Relaxed structures from a DFT study of Sc on Si's site next to interstitial C in SiC (P63mc)

They can include metastable forms and reference structures, such as a clean host or a free molecule. Learned potentials proposed many of the starting structures, and made any amorphous part.

A periodic cell (C201ScSi199, charge +1), relaxed in HSE06:
401
Lattice="15.3638 0 0 -7.6819 13.3055 0 0 0 20.1123" pbc="T T T"
Si 6.146 0.001 0.047
Si 6.145 5.325 -0.002
Si 3.074 10.644 -0.002
C 3.041 0.006 1.866
C 9.253 0.01 1.861
C 12.3 0.005 1.876
C 15.355 0.004 1.876
C -1.536 2.664 1.882
C 1.532 2.663 1.882
C 4.585 2.684 1.862
C 7.708 2.687 1.861
C 10.76 2.665 1.882
C -3.071 5.322 1.882
C -0.002 5.322 1.882
C 3.066 5.327 1.879
C 6.144 5.324 1.887
C 9.227 5.329 1.876
C -1.537 7.98 1.882
C 1.537 7.976 1.879
C 4.607 7.983 1.884
C 7.68 7.982 1.883
C 10.753 7.975 1.876
C -3.084 10.614 1.866
C 0.008 10.613 1.862
C 3.073 10.643 1.886
C 6.143 10.644 1.883
C 9.213 10.642 1.885
C 6.147 0.001 2.017
Si -0.004 1.775 2.51
Si 3.065 1.777 2.507
Si 9.227 1.78 2.507
Si 12.296 1.776 2.51
Si 6.148 1.906 2.488
Si -1.536 4.436 2.511
Si 1.533 4.438 2.511
Si 10.758 4.439 2.51
Si 4.597 4.454 2.516
Si 7.695 4.459 2.512
Si -3.074 7.094 2.51
Si 0 7.093 2.511
Si 3.071 7.096 2.511
Si 6.144 7.099 2.513
Si 9.218 7.097 2.508
Si -4.625 9.736 2.513
Si -1.538 9.75 2.507
Si 1.546 9.738 2.516
Si 4.61 9.755 2.513
Si 7.676 9.755 2.512
Si -6.172 12.416 2.513
Si -3.183 12.356 2.498
Si 0.115 12.356 2.488
Si 3.099 12.419 2.512
Si 6.145 12.419 2.508
C 6.151 2.074 4.341
C 0.261 12.274 4.341
Sc 6.154 0.006 4.373
C -0.004 1.775 4.405
C 3.072 1.771 4.403
C 9.221 1.776 4.406
C 12.298 1.777 4.405
C -1.536 4.436 4.405
C 1.532 4.437 4.405
C 10.76 4.441 4.405
C 4.579 4.481 4.409
C 7.715 4.493 4.402
C -3.074 7.093 4.405
C -0.001 7.093 4.405
C 3.072 7.096 4.403
C 6.142 7.101 4.405
C 9.214 7.1 4.399
C -4.645 9.706 4.402
C 1.56 9.709 4.409
C -1.54 9.759 4.403
C 4.611 9.753 4.405
C 7.67 9.751 4.403
C -3.318 12.278 4.365
C -6.209 12.415 4.402
C 3.138 12.419 4.402
C 6.146 12.414 4.399
Si 12.321 0.003 5.024
Si 15.337 0 5.024
Si -1.534 2.666 5.026
Si 1.531 2.663 5.022
Si 4.591 2.714 5.014
Si 7.71 2.734 5.013
Si 10.765 2.668 5.024
Si -3.068 5.323 5.026
Si -0.003 5.321 5.026
Si 3.058 5.34 5.026
Si 6.145 5.332 5.02
Si 9.235 5.348 5.024
Si -1.538 7.978 5.022
Si 1.544 7.963 5.026
Si 4.607 7.983 5.024
Si 7.677 7.982 5.023
Si 10.741 7.961 5.024
Si -3.124 10.59 5.014
Si 0.036 10.603 5.014
Si 3.08 10.64 5.02
Si 6.141 10.642 5.023
Si 9.201 10.635 5.018
Si -4.683 13.289 5.014
Si 1.613 13.294 5.013
C 6.705 0.324 6.519
C 9.338 0 6.912
C 12.327 0 6.913
C -1.53 2.664 6.916
C 1.532 2.662 6.914
C 4.606 2.658 6.914
C 10.774 2.673 6.918
C 7.741 2.766 6.912
C -3.067 5.327 6.916
C 0.002 5.324 6.915
C 3.068 5.328 6.916
C 6.143 5.32 6.912
C 9.235 5.355 6.913
C -1.539 7.98 6.914
C 1.538 7.978 6.916
C 4.605 7.982 6.913
C 7.673 7.98 6.911
C 10.738 7.964 6.913
C -3.135 10.567 6.909
C -0.005 10.644 6.914
C 3.069 10.644 6.912
C 6.137 10.64 6.911
C 9.197 10.633 6.91
C -4.708 13.292 6.909
C 7.656 13.302 6.913
C -1.965 13.058 7.031
Si 1.473 0.89 7.548
Si -0.001 3.555 7.545
Si 3.058 3.566 7.546
Si 12.308 3.558 7.545
Si -1.532 6.206 7.545
Si 1.534 6.209 7.549
Si 4.608 6.212 7.543
Si 7.682 6.212 7.543
Si -3.102 8.815 7.548
Si 0.007 8.85 7.546
Si 3.073 8.869 7.543
Si 6.14 8.868 7.541
Si 9.206 8.86 7.543
Si -4.648 11.509 7.548
Si 4.611 11.531 7.543
Si 7.666 11.527 7.543
Si 10.838 0.898 7.553
Si 13.834 0.892 7.55
Si 4.374 0.951 7.6
Si 7.998 1.07 7.57
Si 6.153 3.558 7.554
Si 9.269 3.616 7.553
Si 10.761 6.213 7.55
Si -1.6 11.296 7.6
Si 1.548 11.534 7.554
C 1.526 0.888 9.439
C 4.587 0.892 9.444
C 7.705 0.901 9.406
C 10.77 0.894 9.441
C 13.83 0.891 9.441
C 6.147 3.547 9.44
C 0.001 3.551 9.436
C 3.07 3.551 9.437
C 9.232 3.559 9.441
C 12.298 3.553 9.437
C -1.534 6.21 9.436
C 1.536 6.21 9.439
C 4.609 6.209 9.435
C 7.683 6.208 9.436
C 10.758 6.21 9.441
C -3.078 8.862 9.439
C 0 8.868 9.437
C 3.072 8.871 9.435
C 6.144 8.87 9.434
C 9.215 8.868 9.436
C -4.616 11.528 9.439
C -1.544 11.511 9.444
C 1.536 11.534 9.44
C 4.608 11.534 9.436
C 7.678 11.531 9.436
Si 6.15 0.003 10.026
Si 9.239 -0.001 10.065
Si 12.3 0 10.066
Si -1.533 2.664 10.062
Si 1.532 2.664 10.062
Si 4.605 2.678 10.07
Si 7.691 2.681 10.065
Si 10.767 2.669 10.065
Si -3.069 5.325 10.062
Si 0.001 5.323 10.061
Si 3.072 5.327 10.061
Si 6.146 5.328 10.06
Si 9.222 5.331 10.066
Si -1.537 7.979 10.062
Si 1.539 7.982 10.061
Si 4.609 7.984 10.058
Si 7.678 7.983 10.058
Si 10.749 7.98 10.065
Si -3.094 10.629 10.074
Si 0.012 10.634 10.07
Si 3.077 10.643 10.06
Si 6.143 10.642 10.058
Si 9.207 10.639 10.061
Si -4.633 13.296 10.074
Si 7.675 13.303 10.065
C -0.001 -0.001 11.947
C 3.07 -0.001 11.948
C 6.15 0.003 11.915
C 9.221 0.004 11.942
C 12.293 0 11.947
C -1.535 2.663 11.945
C 1.537 2.662 11.945
C 4.609 2.662 11.946
C 7.686 2.663 11.942
C 10.758 2.664 11.946
C -3.071 5.324 11.945
C 0 5.323 11.944
C 3.073 5.323 11.944
C 6.146 5.322 11.944
C 9.219 5.325 11.947
C -4.611 7.984 11.947
C -1.536 7.984 11.945
C 1.537 7.985 11.944
C 4.609 7.984 11.942
C 7.68 7.983 11.943
C -3.076 10.643 11.948
C 0 10.645 11.946
C 3.072 10.645 11.944
C 6.144 10.644 11.943
C 9.216 10.644 11.945
Si 0 1.774 12.575
Si 3.07 1.776 12.576
Si 6.148 1.776 12.568
Si 9.223 1.778 12.575
Si 12.294 1.775 12.575
Si -1.535 4.437 12.574
Si 1.536 4.437 12.574
Si 4.609 4.438 12.576
Si 7.683 4.439 12.575
Si 10.757 4.439 12.575
Si -3.073 7.097 12.575
Si 0.001 7.096 12.574
Si 3.073 7.097 12.573
Si 6.145 7.098 12.574
Si 9.216 7.098 12.576
Si -4.614 9.756 12.579
Si -1.537 9.756 12.576
Si 1.539 9.757 12.576
Si 4.609 9.757 12.574
Si 7.679 9.756 12.574
Si -6.149 12.416 12.579
Si -3.071 12.42 12.568
Si 0.002 12.421 12.568
Si 3.076 12.418 12.575
Si 6.146 12.417 12.576
C 0 1.774 14.463
C 3.073 1.775 14.464
C 6.147 1.773 14.459
C 9.219 1.775 14.463
C 12.292 1.775 14.463
C -1.536 4.436 14.463
C 1.537 4.436 14.462
C 4.609 4.434 14.465
C 7.682 4.434 14.464
C 10.755 4.437 14.463
C -3.073 7.098 14.463
C 0 7.097 14.462
C 3.073 7.097 14.462
C 6.145 7.097 14.463
C 9.217 7.098 14.464
C -4.609 9.759 14.467
C -1.536 9.759 14.464
C 1.535 9.759 14.465
C 4.609 9.758 14.463
C 7.681 9.758 14.464
C -6.144 12.419 14.467
C -3.069 12.421 14.459
C -0.001 12.421 14.459
C 3.071 12.42 14.464
C 6.146 12.418 14.464
Si -0.001 0 15.085
Si 3.075 0.001 15.086
Si 6.146 0.001 15.086
Si 9.217 0.002 15.086
Si 12.292 0.001 15.084
Si -1.536 2.662 15.084
Si 1.535 2.663 15.083
Si 4.61 2.66 15.086
Si 7.683 2.66 15.086
Si 10.757 2.663 15.083
Si -3.072 5.323 15.084
Si 0 5.323 15.084
Si 3.072 5.323 15.084
Si 6.145 5.323 15.085
Si 9.219 5.324 15.084
Si -4.61 7.984 15.085
Si -1.536 7.983 15.083
Si 1.537 7.983 15.084
Si 4.609 7.984 15.085
Si 7.681 7.984 15.086
Si -6.147 10.644 15.087
Si -3.071 10.646 15.086
Si -0.001 10.646 15.086
Si 3.073 10.645 15.085
Si 6.145 10.644 15.086
C 0 0 16.968
C 3.076 0.001 16.974
C 6.146 0.001 16.974
C 9.216 0.002 16.973
C 12.292 0 16.967
C -1.536 2.662 16.967
C 1.535 2.662 16.966
C 4.61 2.659 16.974
C 7.682 2.659 16.973
C 10.757 2.663 16.965
C -3.072 5.323 16.967
C 0 5.323 16.968
C 3.073 5.324 16.967
C 6.145 5.323 16.969
C 9.218 5.324 16.967
C -4.61 7.984 16.968
C -1.536 7.983 16.966
C 1.537 7.984 16.967
C 4.609 7.984 16.97
C 7.681 7.984 16.97
C -6.147 10.645 16.97
C -3.071 10.647 16.974
C -0.002 10.647 16.974
C 3.073 10.645 16.969
C 6.145 10.644 16.97
Si 1.534 0.889 17.593
Si 4.613 0.885 17.608
Si 7.678 0.885 17.607
Si 10.758 0.89 17.592
Si 13.828 0.889 17.595
Si -0.001 3.549 17.596
Si 12.292 3.55 17.595
Si 3.07 3.55 17.593
Si 6.146 3.551 17.597
Si 9.222 3.55 17.592
Si -1.536 6.209 17.596
Si 1.536 6.21 17.595
Si 4.609 6.21 17.597
Si 7.682 6.21 17.598
Si 10.756 6.21 17.595
Si -3.072 8.868 17.593
Si 0 8.868 17.593
Si 3.073 8.871 17.597
Si 6.145 8.871 17.599
Si 9.217 8.87 17.598
Si -4.611 11.531 17.598
Si -1.537 11.537 17.608
Si 1.538 11.531 17.597
Si 4.609 11.532 17.598
Si 7.681 11.532 17.598
C 1.532 0.891 19.482
C 4.614 0.884 19.512
C 7.677 0.885 19.511
C 10.761 0.892 19.48
C 13.828 0.89 19.484
C -0.001 3.55 19.487
C 3.067 3.551 19.481
C 6.146 3.55 19.487
C 9.225 3.552 19.48
C 12.293 3.55 19.487
C -1.536 6.208 19.487
C 1.535 6.209 19.485
C 4.608 6.21 19.489
C 7.682 6.209 19.489
C 10.757 6.209 19.484
C -3.072 8.865 19.482
C -0.001 8.864 19.481
C 3.072 8.87 19.489
C 6.144 8.87 19.49
C 9.218 8.87 19.489
C -4.612 11.531 19.488
C -1.537 11.538 19.512
C 1.538 11.531 19.487
C 4.609 11.533 19.489
C 7.68 11.532 19.489
Si 3.06 0.002 20.099
Si 9.232 0.004 20.097
Si 12.295 0.003 20.104
Si 15.36 0.002 20.105
Si -1.536 2.663 20.107
Si 1.533 2.664 20.106
Si 4.6 2.672 20.097
Si 7.692 2.673 20.097
Si 10.759 2.664 20.106
Si -3.072 5.323 20.107
Si -0.001 5.323 20.108
Si 3.07 5.325 20.106
Si 9.222 5.325 20.104
Si -1.537 7.98 20.106
Si 1.536 7.981 20.106
Si 4.608 7.984 20.11
Si 7.681 7.983 20.109
Si 10.754 7.98 20.105
Si -3.078 10.634 20.099
Si 0.004 10.633 20.097
Si 6.144 10.644 20.109
Si 9.215 10.643 20.11

A periodic cell (C201ScSi199, net moment 1 μB), relaxed in HSE06:
401
Lattice="15.3638 0 0 -7.6819 13.3055 0 0 0 20.1123" pbc="T T T"
Si 6.143 5.321 0.001
Si 4.606 7.982 0
Si 7.679 7.982 -0.001
Si 3.07 10.644 0.001
Si 6.142 10.644 -0.001
Si -1.541 13.304 0.051
C 3.037 0.007 1.853
C 9.24 0.008 1.864
C 12.293 0.003 1.879
C 15.352 0.002 1.876
C 1.529 2.662 1.881
C 4.586 2.677 1.861
C 7.699 2.677 1.864
C 10.756 2.662 1.884
C 13.825 2.662 1.883
C -0.004 5.321 1.883
C 3.065 5.324 1.88
C 6.142 5.321 1.888
C 9.221 5.324 1.879
C 12.29 5.321 1.883
C -1.54 7.978 1.881
C 1.534 7.976 1.88
C 4.605 7.981 1.885
C 7.677 7.98 1.883
C 10.75 7.973 1.876
C -3.085 10.611 1.853
C 0.001 10.618 1.861
C 3.069 10.643 1.888
C 6.14 10.643 1.883
C 9.211 10.641 1.883
C -1.545 13.301 1.996
Si -0.005 1.773 2.511
Si 3.065 1.772 2.504
Si 9.219 1.775 2.512
Si 12.291 1.774 2.513
Si 6.142 1.868 2.5
Si -1.538 4.435 2.512
Si 1.532 4.435 2.512
Si 4.597 4.444 2.517
Si 7.688 4.446 2.519
Si 10.754 4.436 2.513
Si -3.077 7.093 2.511
Si -0.003 7.094 2.512
Si 3.067 7.094 2.513
Si 6.141 7.095 2.515
Si 9.215 7.093 2.51
Si -4.623 9.739 2.511
Si 1.537 9.744 2.517
Si -1.543 9.753 2.505
Si 4.605 9.755 2.515
Si 7.674 9.754 2.512
Si -6.169 12.416 2.511
Si -3.173 12.361 2.491
Si 0.079 12.37 2.5
Si 3.085 12.42 2.519
Si 6.141 12.418 2.51
C 6.145 2.064 4.328
C -3.359 12.254 4.305
C 0.25 12.274 4.328
C -0.006 1.774 4.405
C 3.07 1.766 4.401
C 9.22 1.776 4.41
C 12.296 1.777 4.408
C -1.537 4.435 4.406
C 1.53 4.435 4.406
C 10.759 4.439 4.408
C 4.577 4.477 4.41
C 7.711 4.482 4.408
C -3.077 7.092 4.405
C -0.004 7.092 4.406
C 3.069 7.095 4.405
C 6.139 7.097 4.406
C 9.21 7.095 4.399
C -4.652 9.697 4.399
C 1.556 9.709 4.41
C 7.665 9.749 4.402
C -1.546 9.76 4.401
C 4.606 9.752 4.406
C -6.22 12.413 4.399
C 3.127 12.421 4.408
C 6.14 12.413 4.399
Sc -1.559 13.293 4.583
Si 12.314 0.001 5.026
Si -1.535 2.665 5.027
Si 1.533 2.658 5.022
Si 4.596 2.705 5.012
Si 7.697 2.712 5.022
Si 10.76 2.665 5.028
Si -3.069 5.322 5.027
Si -0.003 5.321 5.025
Si 3.058 5.337 5.027
Si 6.144 5.325 5.022
Si 9.23 5.342 5.026
Si -1.541 7.983 5.022
Si 1.541 7.965 5.027
Si 4.604 7.981 5.024
Si 7.675 7.979 5.022
Si 10.737 7.958 5.025
Si -3.136 10.599 5.006
Si 0.031 10.612 5.012
Si 3.074 10.643 5.022
Si 6.138 10.641 5.022
Si 9.198 10.634 5.015
Si -4.681 13.275 5.006
Si 1.588 13.294 5.022
Si 7.651 13.304 5.025
C 6.789 0.372 6.615
C 9.359 0.004 6.924
C 12.336 0.001 6.915
C 4.612 2.649 6.914
C -1.527 2.665 6.917
C 1.534 2.661 6.914
C 10.779 2.676 6.922
C 7.755 2.782 6.924
C -3.065 5.33 6.917
C 0.003 5.325 6.915
C 3.069 5.324 6.917
C 6.143 5.319 6.915
C 9.241 5.362 6.915
C -1.538 7.982 6.914
C 1.536 7.98 6.917
C 4.604 7.981 6.913
C 7.672 7.979 6.912
C 10.739 7.965 6.914
C -3.14 10.564 6.906
C 3.068 10.645 6.915
C 6.136 10.639 6.912
C 9.193 10.631 6.907
C -0.01 10.654 6.914
C -1.988 13.045 6.88
C -4.713 13.288 6.906
C 7.657 13.302 6.914
Si 1.482 0.886 7.543
Si 13.839 0.892 7.55
Si 0.004 3.554 7.543
Si 3.069 3.554 7.542
Si 12.311 3.56 7.546
Si -1.529 6.211 7.543
Si 1.536 6.21 7.548
Si 4.608 6.209 7.541
Si 7.683 6.211 7.542
Si 10.764 6.218 7.55
Si -3.101 8.825 7.543
Si 0.003 8.865 7.543
Si 3.072 8.871 7.541
Si 6.14 8.868 7.539
Si 9.207 8.861 7.54
Si -4.646 11.511 7.539
Si 4.611 11.532 7.542
Si 7.667 11.528 7.54
Si 4.421 0.905 7.567
Si 10.848 0.898 7.554
Si 8.032 1.09 7.624
Si 6.158 3.552 7.554
Si 9.274 3.625 7.554
Si -1.615 11.361 7.568
Si 1.545 11.542 7.554
C 1.529 0.889 9.437
C 4.595 0.892 9.432
C 10.778 0.897 9.446
C 13.834 0.892 9.442
C 6.152 3.547 9.444
C 0.005 3.552 9.436
C 3.073 3.551 9.436
C 9.238 3.565 9.446
C 12.303 3.556 9.439
C -1.531 6.212 9.436
C 1.538 6.211 9.439
C 4.611 6.209 9.435
C 7.685 6.209 9.437
C 10.762 6.214 9.442
C -3.075 8.864 9.437
C 0.002 8.871 9.436
C 3.073 8.873 9.435
C 6.145 8.871 9.434
C 9.217 8.869 9.435
C -4.615 11.529 9.434
C -1.54 11.517 9.432
C 1.538 11.538 9.444
C 4.61 11.535 9.437
C 7.679 11.532 9.435
C 7.727 0.914 9.452
Si 6.155 0.006 10.017
Si -0.001 -0.001 10.062
Si 9.249 0.002 10.079
Si 12.305 0.001 10.067
Si -1.529 2.665 10.061
Si 1.536 2.663 10.059
Si 4.609 2.67 10.061
Si 7.698 2.687 10.079
Si 10.772 2.672 10.067
Si -3.066 5.328 10.061
Si 0.003 5.325 10.059
Si 3.074 5.325 10.058
Si 6.148 5.326 10.059
Si 9.226 5.335 10.067
Si -4.611 7.984 10.062
Si -1.535 7.983 10.059
Si 1.539 7.984 10.058
Si 4.61 7.984 10.056
Si 7.68 7.984 10.056
Si -3.085 10.637 10.063
Si 0.007 10.641 10.061
Si 3.077 10.645 10.059
Si 6.145 10.644 10.056
Si 9.212 10.642 10.057
Si -4.622 13.3 10.063
C 0.002 -0.001 11.946
C 3.073 0 11.943
C 6.153 0.005 11.914
C 12.297 0 11.95
C -1.532 2.664 11.945
C 1.539 2.662 11.943
C 4.611 2.662 11.943
C 10.761 2.666 11.95
C -3.069 5.326 11.945
C 0.002 5.324 11.943
C 3.075 5.323 11.943
C 6.147 5.324 11.945
C 9.221 5.328 11.95
C -4.609 7.986 11.946
C -1.535 7.986 11.943
C 1.538 7.986 11.943
C 4.61 7.984 11.942
C 7.682 7.985 11.943
C -6.146 10.645 11.943
C -3.073 10.645 11.943
C 0.001 10.647 11.943
C 3.075 10.646 11.945
C 6.146 10.645 11.943
C 9.229 0.003 11.954
C 7.689 2.67 11.954
Si 0.002 1.775 12.573
Si 3.074 1.776 12.572
Si 6.15 1.776 12.567
Si 9.226 1.779 12.579
Si 12.297 1.776 12.576
Si -1.534 4.437 12.574
Si 1.538 4.437 12.572
Si 4.611 4.437 12.574
Si 7.684 4.443 12.58
Si 10.758 4.44 12.576
Si -3.072 7.099 12.573
Si 0.002 7.098 12.572
Si 3.074 7.098 12.571
Si 6.146 7.099 12.573
Si 9.218 7.101 12.576
Si -4.61 9.759 12.575
Si -1.535 9.759 12.572
Si 1.539 9.759 12.574
Si 4.611 9.757 12.573
Si 7.681 9.758 12.572
Si -6.145 12.418 12.575
Si -3.067 12.422 12.563
Si 0.003 12.422 12.567
Si 3.08 12.418 12.58
Si 6.149 12.417 12.576
C 0.001 1.774 14.462
C 3.074 1.775 14.462
C 6.147 1.773 14.46
C 9.221 1.776 14.467
C 12.293 1.775 14.465
C -1.535 4.436 14.463
C 1.537 4.436 14.461
C 4.61 4.435 14.464
C 7.682 4.437 14.468
C 10.756 4.438 14.465
C -3.073 7.098 14.462
C 0.001 7.097 14.461
C 3.073 7.097 14.461
C 6.145 7.097 14.463
C 9.218 7.099 14.464
C -4.608 9.76 14.464
C -1.536 9.759 14.462
C 1.536 9.759 14.464
C 4.609 9.758 14.463
C 7.682 9.758 14.463
C -6.144 12.419 14.464
C -3.069 12.422 14.456
C 0 12.421 14.46
C 3.074 12.419 14.468
C 6.147 12.418 14.464
Si 0 0 15.084
Si 3.076 0.001 15.084
Si 6.147 0.001 15.085
Si 9.218 0.002 15.087
Si 12.293 0 15.086
Si -1.535 2.662 15.084
Si 1.536 2.663 15.082
Si 4.61 2.66 15.085
Si 7.683 2.661 15.087
Si 10.758 2.663 15.085
Si -3.071 5.324 15.084
Si 0.001 5.323 15.083
Si 3.073 5.323 15.083
Si 6.145 5.324 15.087
Si 9.219 5.325 15.086
Si -4.609 7.985 15.084
Si -1.536 7.984 15.082
Si 1.537 7.984 15.083
Si 4.609 7.984 15.085
Si 7.681 7.984 15.086
Si -6.146 10.645 15.085
Si -3.071 10.647 15.084
Si -0.001 10.647 15.085
Si 3.073 10.644 15.087
Si 6.145 10.644 15.086
C 3.074 0.001 16.97
C 6.145 0 16.971
C 9.215 0.001 16.973
C 12.291 0 16.969
C 15.362 0 16.966
C -1.537 2.662 16.968
C 1.535 2.662 16.964
C 4.609 2.659 16.971
C 7.681 2.659 16.973
C 10.756 2.662 16.967
C -3.073 5.323 16.968
C 0 5.323 16.967
C 3.072 5.323 16.967
C 6.144 5.323 16.97
C 9.217 5.323 16.969
C -1.537 7.982 16.964
C 1.536 7.983 16.967
C 4.608 7.983 16.97
C 7.68 7.983 16.97
C 10.753 7.983 16.966
C -3.072 10.646 16.97
C -0.003 10.646 16.971
C 3.072 10.644 16.97
C 6.144 10.644 16.97
C 9.216 10.644 16.968
Si 1.533 0.889 17.592
Si 4.612 0.884 17.606
Si 7.676 0.885 17.609
Si 10.756 0.889 17.595
Si 13.827 0.888 17.596
Si -0.001 3.549 17.596
Si 3.07 3.549 17.593
Si 6.145 3.549 17.599
Si 9.22 3.549 17.595
Si 12.291 3.549 17.598
Si -1.537 6.209 17.596
Si 1.535 6.209 17.596
Si 4.608 6.209 17.599
Si 7.681 6.209 17.599
Si 10.755 6.209 17.596
Si -3.073 8.867 17.592
Si -0.001 8.868 17.593
Si 3.072 8.87 17.599
Si 6.144 8.87 17.6
Si 9.217 8.87 17.598
Si -4.612 11.53 17.596
Si -1.538 11.537 17.606
Si 1.536 11.531 17.599
Si 4.608 11.531 17.599
Si 7.68 11.531 17.598
C 1.527 0.891 19.477
C 4.611 0.883 19.504
C 7.674 0.883 19.507
C 10.757 0.89 19.482
C 13.824 0.889 19.485
C -0.003 3.549 19.487
C 6.143 3.549 19.487
C 9.222 3.549 19.482
C 12.29 3.548 19.488
C 3.065 3.55 19.48
C -1.538 6.207 19.487
C 1.533 6.208 19.486
C 4.607 6.208 19.49
C 7.68 6.208 19.49
C 10.754 6.207 19.485
C -3.075 8.862 19.477
C -0.003 8.864 19.48
C 3.07 8.87 19.49
C 6.143 8.869 19.49
C 9.216 8.868 19.488
C -4.614 11.529 19.483
C -1.539 11.536 19.504
C 1.535 11.53 19.487
C 4.606 11.531 19.49
C 7.678 11.531 19.488
Si 3.058 0.002 20.096
Si 9.225 0.003 20.103
Si 12.29 0.002 20.108
Si 15.358 0.001 20.106
Si 1.531 2.662 20.107
Si 4.599 2.667 20.101
Si 7.687 2.667 20.103
Si 10.755 2.662 20.11
Si 13.825 2.661 20.109
Si -0.002 5.322 20.109
Si 3.068 5.322 20.109
Si 9.219 5.322 20.108
Si 12.29 5.321 20.109
Si -1.539 7.98 20.107
Si 1.533 7.981 20.109
Si 10.753 7.979 20.106
Si -3.079 10.631 20.097
Si -0.001 10.634 20.101
Si 9.214 10.643 20.11
